Calculated properties

r2SCAN meta-GGA run on orthorhombic CrMnSe₂Br (space group Pnma) finished: formation energy = -0.86 eV per atom
PBE+U run on trigonal Mn₅SrO₆ (space group P31m) finished: density = 4.23 g/cm³
r²SCAN+rVV10 run on rhombohedral Ti₂CrMn₂N₅ (space group R3m) finished: formation energy = -1.21 eV per atom
r2SCAN meta-GGA run on cubic MgGd₃N (space group Pm3̄m) finished: formation energy = -0.74 eV per atom
r2SCAN meta-GGA run on rhombohedral Al₇Ga₂Pt₆ (space group R3̄) finished: volume = 16.0 Å³ per atom
r²SCAN+U+V run on monoclinic Mn₂CuF₆ (space group P2), element: Cu finished: mean U by linear response in r2SCAN = 6.41 eV, mean V to the ligands by linear response in r2SCAN = 1.18 eV
HSE06 hybrid DFT run on YMoSbO6 (space group P-421m) finished: calculated band gap = 3.69 eV
r2SCAN meta-GGA run on orthorhombic Cd₃RhLi₃Ge (space group Pmm2) finished: density = 6.70 g/cm³, cohesive energy = 2.47 eV/atom, states at Fermi level = 0.31 per eV per atom
r²SCAN+rVV10 run on orthorhombic MnYCsSe₃ (space group Cmcm) finished: formation energy = -1.70 eV per atom
r²SCAN+rVV10 run on LuOI (space group P4/nmm) finished: shear modulus = 26 GPa, Young's modulus = 65 GPa
r²SCAN+U run on monoclinic MnCa₃O₄ (space group C2/m) finished: net magnetic moment = 0.00 μB per atom
r²SCAN+U+rVV10 run on orthorhombic V₂KF₇ (space group Imma) finished: calculated least direct gap = 1.04 eV
HSE06 hybrid DFT run on tetragonal HgCu₂Cl₄ (space group I4̄2m) finished: calculated band gap = 1.52 eV
r²SCAN+U run on orthorhombic HfMnO₃ (space group Pnma) finished: calculated least direct gap = 4.00 eV, calculated band gap with spin-orbit coupling = 3.98 eV
HSEsol run on Na2CuBe3As3 (space group Imm2) finished: formation energy = -0.32 eV per atom
DFT (PBE) run on orthorhombic SnGeSe₂ (space group Pmc2₁) finished: volume = 26.4 Å³ per atom